DFT results

[MACE-MPA-0 (machine-learned potential)] CrFe5Al4 (P4/mmm), +2.25% uniaxial strain along [001]: volume per atom = 11.7 Å³/atom
[r²SCAN+D3(BJ)] Zr₂Sn₂S₅Se₃ (P3m1, #156), at 4 GPa: volume per atom = 21.8 Å³/atom